First-principles data

crystal, space group, case, theory, remark, isotropic HFCC of ²⁹Si [MHz], axial component b of the ²⁹Si hyperfine tensor (A∥ = a + 2b) [MHz]
β-silicon nitride, -, "H_i–Ti_Si complex, charge 0, spin 1/2, about Cs symmetry, nucleus: Si with 4 N at 1.67 to 1.74 Å, 3.2 Å from the atom with the most spin", HSE06, the isotropic part lacks core polarization, -31.9, -1.93
4H-SiC, P63mc, "Y on Si's site, 4H polytype, charge 0, spin 1/2, on the quasi-cubic site of Si, about Cs symmetry, nucleus: Si with 4 C at 1.87 to 1.89 Å, 4.46 Å from the atom with the most spin, mean of 2 alike", DD-PBE0 on HSE06 geometries, "rough, as it's sensitive to the k-mesh; the isotropic part lacks core polarization", -0.90, -2.73
c-silicon, -, "C_i–Sb_Si complex, charge +2, spin 1/2, about Cs symmetry, nucleus: Si with 1 C at 1.77 Å and 2 Si at 2.29 Å, 1.77 Å from the atom with the most spin", r²SCAN on HSE06 geometries, the isotropic part lacks core polarization, 26.8, 0.49